compound  space group  case  functional  remark  total magnetic moment per atom [μB/atom]
Ge2 Ni2 Np1(100) surface  I4/mmm  thickness t = 4.0 Å  DFT (PBEsol)  not the ground state  0.80
Hf4 S8 Se2 V1  Cm  2D sheet, 2 layers thick  HSE06+D3(BJ)  -  0.07
YScMn2CSi2  Cm  -  DFT (PBEsol)  -  0.21
Se6 Sn1 V1 Zr1  Cm  2D sheet, 2 layers thick  DFT (LDA)  -  0.11